With r2SCAN+rVV10, we obtain for a neutral vacancy on the yttrium sublattice (VY) (next to 1 Ag, 12 Ni and 3 Y) in monoclinic AgNi₈Y₃ [Cm, no. 8] (36-atom cell) a DOS within ~0.4 eV of E_F of 0.878 states/eV per atom.

With LDA, we obtain for tetragonal Mg₂Pd₃Sc [P4/mmm, no. 123] a DOS within ~0.4 eV of E_F of 0.455 states/eV per atom.

With SOGGA11, we obtain for copper-site lithium (LiCu) (5-fold site) in tetragonal Cu₃InSn₄Sr₂ [P4̄m2, no. 115] (1 in 12) a DOS within ~0.4 eV of E_F of 0.331 states/eV per atom.

Calculations on tetragonal Fe₃Si₂W [P4/mmm, no. 123] with AM05 yield a DOS within ~0.4 eV of E_F of 0.618 states/eV per atom.

Calculations on a neutral nickel-on-sulfur antisite defect (NiS) in hexagonal NiS₆Ta₃ [P6₃22, no. 182] (40-atom cell) with HSE06 yield a DOS within ~0.4 eV of E_F of 0.258 states/eV per atom, a spin polarization near E_F of 15.54 %, a M_tot per cell of 6.588 Bohr magnetons and a maximum atom-resolved spin moment of 1.463 Bohr magnetons.

Calculations on cubic AlCoIrMn [F4̄3m, no. 216] with TM yield a DOS within ~0.4 eV of E_F of 0.544 states/eV per atom, a spin polarization near E_F of 80.57 % and a maximum atom-resolved spin moment of 2.880 Bohr magnetons.

With PBEsol, we obtain for La5Ga2 [C2/c] a DOS within ~0.4 eV of E_F of 1.163 states/eV per atom.

Calculations on nickel-site palladium (PdNi) in tetragonal CoNi₂Pt₉ [P4/mmm, no. 123] (1 in 8) with r2SCAN yield a DOS within ~0.4 eV of E_F of 1.056 states/eV per atom, a spin polarization near E_F of -31.24 %, a M_tot per cell of 23.56 Bohr magnetons and a maximum atom-resolved spin moment of 2.304 Bohr magnetons.

Calculations on tetragonal AgLa₂Ni₃Si₄ [P4̄m2, no. 115] with r2SCAN yield a DOS within ~0.4 eV of E_F of 0.494 states/eV per atom.

With r2SCAN, we obtain for cubic perovskite BaO₃Ru [Pm3̄m, no. 221] a DOS within ~0.4 eV of E_F of 0.291 states/eV per atom, a spin polarization near E_F of -42.70 % and a maximum atom-resolved spin moment of 1.637 Bohr magnetons.

With HSE06, we obtain for cubic InPdZr₆ [Pm3̄, no. 200] a DOS within ~0.4 eV of E_F of 0.794 states/eV per atom.

Calculations on hexagonal GeScZn [P6₃/mmc, no. 194] with r2SCAN+SOC yield a DOS within ~0.4 eV of E_F of 0.210 states/eV per atom.

With HSE06, we obtain for monoclinic Bi₂CaIn₃ [C2/c, no. 15] a DOS within ~0.4 eV of E_F of 0.332 states/eV per atom.

Calculations on cobalt-site manganese (MnCo) in tetragonal CoIrLaSi₂ [I4̄m2, no. 119] (1 in 5) with PBEsol yield a DOS within ~0.4 eV of E_F of 0.566 states/eV per atom.

With mBEEF, we obtain for monoclinic IrPd₃Pt₄ [C2/m, no. 12] a DOS within ~0.4 eV of E_F of 1.411 states/eV per atom.

Calculations on cubic P₁₂Ru₄Tb [Im3̄, no. 204] with PBEsol yield a DOS within ~0.4 eV of E_F of 0.555 states/eV per atom, a spin polarization near E_F of -70.43 % and a maximum atom-resolved spin moment of 5.794 Bohr magnetons.